{"compound": "amorphous Ga-Zn oxide (Ga:Zn = 1:5)", "system": "O atom (neighbours Zn at 1.90 Å (which has 4 O), Zn at 1.94 Å (3 O), Zn at 2.01 Å (4 O), Zn at 2.06 Å (3 O); 2.82 Å from the defect) at an O vacancy (charge 0; the missing O was bonded to 4 Zn; nearest metals Zn at 1.5 Å, Zn at 1.7 Å, Zn at 2.0 Å, Zn at 2.1 Å and Zn at 2.8 Å)", "method": "r2SCAN with a full core hole", "remark": "such values missed their lab check; a learned potential made the glass", "shift of the onset of the O K-edge absorption (relative to the same atom without the defect) [eV]": -0.26, "shift of the centroid of the O K-edge absorption (relative to the same atom without the defect) [eV]": 0.00}
{"compound": "amorphous InGaZnO_x (In/Ga/Zn molar ratio 1/3/6)", "system": "O atom (neighbours Ga at 1.88 Å (which has 4 O), Zn at 2.06 Å (4 O), Zn at 2.09 Å (4 O), In at 2.17 Å (5 O); 2.38 Å from the defect) at an O vacancy (charge +2; the missing O was bonded to 1 Ga and 3 Zn; nearest metals Zn at 2.2 Å, Ga at 2.3 Å, Zn at 2.5 Å, Zn at 2.6 Å and Ga at 3.1 Å)", "method": "LAK with a full core hole on r2SCAN geometries", "remark": "such values missed their lab check; a learned potential made the glass; includes a lasting rearrangement of the glass", "shift of the onset of the O K-edge absorption (relative to the same atom without the defect) [eV]": 0.16, "shift of the centroid of the O K-edge absorption (relative to the same atom without the defect) [eV]": -0.33}
{"compound": "amorphous indium gallium oxide with an atomic In:Ga ratio of 2:1", "system": "O atom (neighbours Ga at 1.88 Å (which has 4 O), In at 2.09 Å (5 O), In at 2.13 Å (5 O); 2.59 Å from the defect) at an O vacancy (charge +2; the missing O was bonded to 4 In; nearest metals In at 2.1 Å, In at 2.2 Å, In at 2.4 Å, In at 2.7 Å and In at 3.2 Å)", "method": "LAK with a full core hole on r2SCAN geometries", "remark": "such values missed their lab check; a learned potential made the glass", "shift of the onset of the O K-edge absorption (relative to the same atom without the defect) [eV]": -0.36, "shift of the centroid of the O K-edge absorption (relative to the same atom without the defect) [eV]": 0.16}
{"compound": "amorphous indium zinc oxide with an atomic In:Zn ratio of 1:5", "system": "O atom (neighbours Zn at 1.97 Å (which has 4 O), Zn at 1.98 Å (4 O), Zn at 2.00 Å (3 O), In at 2.14 Å (5 O); 3.66 Å from the defect) at an O vacancy (charge 0; the missing O was bonded to 1 In and 3 Zn; nearest metals Zn at 1.6 Å, Zn at 1.7 Å, In at 2.2 Å, Zn at 2.6 Å and Zn at 3.1 Å)", "method": "r2SCAN with half a core hole", "remark": "such values missed their lab check; a learned potential made the glass", "shift of the onset of the O K-edge absorption (relative to the same atom without the defect) [eV]": 0.05, "shift of the centroid of the O K-edge absorption (relative to the same atom without the defect) [eV]": 0.35}
{"compound": "amorphous indium zinc oxide with an atomic In:Zn ratio of 5:1", "system": "O atom (of a hydroxyl; neighbours Zn at 2.02 Å (which has 4 O), In at 2.18 Å (6 O), In at 2.37 Å (6 O); H at 0.992 Å; 0.99 Å from the defect) at interstitial H (charge +1; as a hydroxyl; nearest metals Zn at 2.4 Å, In at 2.6 Å, In at 2.7 Å, In at 3.0 Å and In at 3.1 Å)", "method": "LAK with a full core hole on r2SCAN geometries", "remark": "such values missed their lab check; a learned potential made the glass", "shift of the onset of the O K-edge absorption (relative to the same atom without the defect) [eV]": 1.77, "shift of the centroid of the O K-edge absorption (relative to the same atom without the defect) [eV]": 1.10}
{"compound": "amorphous indium gallium oxide with an atomic In:Ga ratio of 1:2", "system": "O atom (neighbours Ga at 1.83 Å (which has 4 O), Ga at 1.86 Å (4 O), Ga at 1.94 Å (3 O); 3.0 Å from the defect) at an O vacancy (charge 0; the missing O was bonded to 1 In and 2 Ga; nearest metals Ga at 1.6 Å, Ga at 1.7 Å, In at 2.2 Å, In at 3.3 Å and Ga at 3.5 Å)", "method": "r2SCAN with half a core hole", "remark": "such values missed their lab check; a learned potential made the glass", "shift of the onset of the O K-edge absorption (relative to the same atom without the defect) [eV]": -0.85, "shift of the centroid of the O K-edge absorption (relative to the same atom without the defect) [eV]": -0.17}
{"compound": "amorphous InGaZnO_x (In/Ga/Zn molar ratio 1/4/1)", "system": "O atom (neighbours Ga at 1.85 Å (which has 4 O), In at 2.06 Å (4 O), Zn at 2.06 Å (4 O); 3.37 Å from the defect) at an O vacancy (charge +2; the missing O was bonded to 1 In, 1 Ga and 1 Zn; nearest metals Ga at 2.0 Å, Zn at 2.3 Å, In at 2.8 Å, Ga at 3.1 Å and Zn at 3.1 Å)", "method": "r2SCAN with a full core hole", "remark": "such values missed their lab check; a learned potential made the glass; includes a lasting rearrangement of the glass", "shift of the onset of the O K-edge absorption (relative to the same atom without the defect) [eV]": -0.21, "shift of the centroid of the O K-edge absorption (relative to the same atom without the defect) [eV]": -0.38}
{"compound": "amorphous InGaZnO_x (In/Ga/Zn molar ratio 2/3/1)", "system": "O atom (neighbours Ga at 1.85 Å (which has 4 O), Zn at 2.02 Å (4 O), Ga at 2.15 Å (6 O), In at 2.17 Å (5 O); 3.77 Å from the defect) at an O vacancy (charge +2; the missing O was bonded to 1 In, 2 Ga and 1 Zn; nearest metals In at 2.0 Å, Ga at 2.0 Å, Zn at 2.2 Å, Ga at 2.4 Å and Ga at 3.4 Å)", "method": "LAK with a full core hole on r2SCAN geometries", "remark": "such values missed their lab check; a learned potential made the glass; includes a lasting rearrangement of the glass", "shift of the onset of the O K-edge absorption (relative to the same atom without the defect) [eV]": 0.73, "shift of the centroid of the O K-edge absorption (relative to the same atom without the defect) [eV]": -0.20}
{"compound": "amorphous gallium zinc oxide with an atomic Ga:Zn ratio of 1:2", "system": "O atom (of a hydroxyl; neighbours Zn at 1.87 Å (which has 4 O), Zn at 1.93 Å (4 O); H at 0.972 Å; 0.97 Å from the defect) at interstitial H (charge +1; as a hydroxyl; nearest metals Zn at 2.4 Å, Zn at 2.5 Å, Ga at 2.6 Å, Zn at 2.7 Å and Ga at 3.4 Å)", "method": "LAK with a full core hole on r2SCAN geometries", "remark": "such values missed their lab check; a learned potential made the glass; includes a lasting rearrangement of the glass", "shift of the onset of the O K-edge absorption (relative to the same atom without the defect) [eV]": 2.08, "shift of the centroid of the O K-edge absorption (relative to the same atom without the defect) [eV]": 0.81}
{"compound": "amorphous gallium zinc oxide with an atomic Ga:Zn ratio of 5:1", "system": "O atom (of a hydroxyl; neighbours Ga at 1.95 Å (which has 4 O), Ga at 1.99 Å (5 O); H at 0.977 Å; 0.98 Å from the defect) at interstitial H (charge +1; as a hydroxyl; nearest metals Ga at 2.5 Å, Ga at 2.5 Å, Zn at 2.6 Å, Zn at 2.9 Å and Ga at 3.1 Å)", "method": "LAK with a full core hole on r2SCAN geometries", "remark": "such values missed their lab check; a learned potential made the glass", "shift of the onset of the O K-edge absorption (relative to the same atom without the defect) [eV]": 1.57, "shift of the centroid of the O K-edge absorption (relative to the same atom without the defect) [eV]": 0.93}
{"compound": "amorphous InGaZnO_x (In/Ga/Zn molar ratio 3/1/1)", "system": "O atom (neighbours Zn at 2.05 Å (which has 4 O), Zn at 2.08 Å (4 O), In at 2.10 Å (5 O), In at 2.16 Å (4 O); 2.46 Å from the defect) at an O vacancy (charge +2; the missing O was bonded to 3 In and 1 Zn; nearest metals In at 2.5 Å, In at 2.6 Å, Zn at 2.7 Å, In at 2.9 Å and In at 3.4 Å)", "method": "r2SCAN with a full core hole", "remark": "such values missed their lab check; a learned potential made the glass", "shift of the onset of the O K-edge absorption (relative to the same atom without the defect) [eV]": -0.05, "shift of the centroid of the O K-edge absorption (relative to the same atom without the defect) [eV]": -0.12}
{"compound": "amorphous InGaZnO_x (In/Ga/Zn molar ratio 5/1/3)", "system": "O atom (neighbours Ga at 1.85 Å (which has 4 O), Zn at 2.04 Å (4 O), In at 2.11 Å (5 O), Zn at 2.26 Å (4 O); 3.52 Å from the defect) at an O vacancy (charge +2; the missing O was bonded to 1 In, 1 Ga and 1 Zn; nearest metals Ga at 1.8 Å, Zn at 2.1 Å, In at 2.4 Å, Zn at 3.3 Å and In at 3.4 Å)", "method": "LAK with a full core hole on r2SCAN geometries", "remark": "such values missed their lab check; a learned potential made the glass", "shift of the onset of the O K-edge absorption (relative to the same atom without the defect) [eV]": 0.59, "shift of the centroid of the O K-edge absorption (relative to the same atom without the defect) [eV]": -0.46}